Calculations on the reaction [CH3][N]1[SiH]2[N]([CH3])[C]12[CH3]* → cyclo[C(CH3)N(CH3)SiHN(CH3)]* on Ni/Si-terminated NiSi(010) (axes b < a < c) with harmonic transition-state theory on optB88-vdW//rev-vdW-DF2 (remark: the same calculation in rev-vdW-DF2 missed its lab check on barriers; it probably has a faster way to split; an earlier saddle may be higher; further bonds break past the saddle) yield a log10 of the reverse rate coefficient in s⁻¹ at 300 °C of 12.4 and a log10 of the reactive sticking probability at 300 °C of 0.0. With harmonic transition-state theory on r²SCAN+rVV10//rev-vdW-DF2, we obtain for the reaction MoCp(NO)* → Mo(Cp)* + NO* on Mo(110) (remark: the same calculation in rev-vdW-DF2 missed its lab check on barriers; an adsorbate's ring lies on the surface, and has nearly left its metal; only an estimate, as no saddle converged) a log10 of the site-normalized backward rate constant in s⁻¹ at unit coverages, 300 °C of 5.2. With harmonic transition-state theory on optB88-vdW//rev-vdW-DF2, we obtain for the splitting of surface-bound Ru(dmbd)(CO)<sub>2</sub> into Ru(CO)<sub>2</sub>* and dmbd* on ruthenium(0001) (dmbd: 2,3-dimethylbutadiene) (remark: the same calculation in rev-vdW-DF2 missed its lab check on barriers; a ligand is bound by another atom than usual; an earlier saddle may be higher; only an estimate, as no saddle converged) a log10 of the site-normalized backward rate constant in s⁻¹ at unit coverages, 300 °C of 4.1. Calculations on AlH<sub>2</sub>(CH<sub>3</sub>)(a) → AlH<sub>2</sub>(a) + CH<sub>3</sub>(a), RuAl(110), Al/Ru termination with harmonic transition-state theory on r²SCAN+rVV10//rev-vdW-DF2 (remark: the same calculation in rev-vdW-DF2 missed its lab check on barriers; the barrier may be far too high, as the path may not begin at the reactant's lowest pose; no saddle, as the path falls straight to the products; the slab's lower magnetic state isn't used) yield a log10 of the site-normalized backward rate constant in s⁻¹ at unit coverages, 300 °C of 8.5 and a log10 of the reactive sticking probability at 300 °C of 0.0. With harmonic transition-state theory on RPBE//rev-vdW-DF2, we obtain for the reaction IrCp(CO)2* + H* → Ir(CO)2* + CpH* on Ir(100) (remark: the path may rise further; only an estimate, as no saddle converged) a log10 of the site-normalized backward rate constant in s⁻¹ at unit coverages, 300 °C of 0.9. With harmonic transition-state theory on r²SCAN+rVV10//rev-vdW-DF2, we obtain for the reaction HCOOH* → COOH* + H* on Rh(211) precovered with 5.6 Cl per nm² (1.07 nm² cell) (remark: the same calculation in rev-vdW-DF2 missed its lab check on clean surfaces' barriers; the layer rearranges into a higher form than its reference, and a lower one may exist; the barrier may be too high, as the path starts above the reactants' lowest state; the slab's lower magnetic state isn't used) a log10 of the site-normalized backward rate constant in s⁻¹ at unit coverages, 300 °C of 5.4. With harmonic transition-state theory on r²SCAN+rVV10//rev-vdW-DF2, we obtain for the reaction Br2* → 2 Br* on Si-terminated tetragonal WSi2(112) (remark: the same calculation in rev-vdW-DF2 missed its lab check on barriers; no saddle, as the path falls straight to the products; a reactant or product has no intact minimum) a log10 of the site-normalized backward rate constant in s⁻¹ at unit coverages, 300 °C of -14.5. With harmonic transition-state theory on optB88-vdW//rev-vdW-DF2, we obtain for TiBr<sub>4</sub>* + SiI<sub>3</sub>* → TiBr<sub>3</sub>* + SiBrI<sub>3</sub>* over Si-terminated C49 TiSi<sub>2</sub>(021), with the axes ordered a < c < b (remark: the same calculation in rev-vdW-DF2 missed its lab check on barriers; the surface itself rearranges; close to its periodic image, so may depend on the cell's size; only an estimate, as no saddle converged; further bonds break past the saddle) a log10 of the site-normalized backward rate constant in s⁻¹ at unit coverages, 300 °C of 6.8.